crystal & space group & system & theory & result \\
\hline
Cr₅Ge₃C & P6₃/mcm, No. 193 & uniaxially strained by -2.4% along [0001] & DFT (PBEsol) & net magnetic moment 0.32 μB/atom \\
ordered In₀.₂₅Al₀.₅Ga₀.₂₅P₀.₇₅Sb₀.₂₅ & Ima2, No. 46 & - & HSE06 hybrid DFT & energy relative to the Pm order -5.062 meV/atom \\
Ti₄AlC₂O & P6̄m2, No. 187 & - & DFT (PBEsol) & density of states within about 0.2 eV of the Fermi level 0.367 states/eV per atom; shear modulus (Hill average) 138.7 GPa; Young's modulus (Hill average) 331.9 GPa; elastic constant C11 386.1 GPa; elastic constant C12 85.65 GPa; elastic constant C13 86.67 GPa \\
Ba₃NiRu₂Ir₃As₆ & F222, No. 22 & - & rev-vdW-DF2 & density of states within about 0.4 eV of the Fermi level 0.579 states/eV per atom \\
Y-Ru-Ni compound Y₄RuNi₃ & I4/mmm, No. 139 & ordered, space group I4/mmm, 50% unlike pairs & WC & density of states within about 0.4 eV of the Fermi level 0.627 states/eV per atom \\
ordered SrCuCrTe₀.₅S₂.₅ & Pm, No. 6 & in the Ba₂Cu₂Cr₂TeS₅ lattice & r2SCAN meta-GGA & bulk modulus 44 GPa \\
Nb-Zn compound Nb₅Zn & P4/mmm, No. 123 & - & WC & density of states within about 0.2 eV of the Fermi level 1.051 states/eV per atom \\
InTe₂ (indium telluride) & P3̄m1, No. 164 & - & DFT-LDA & density of states within about 0.2 eV of the Fermi level 0.516 states/eV per atom; mean Fermi velocity 8.546 10⁵ m/s \\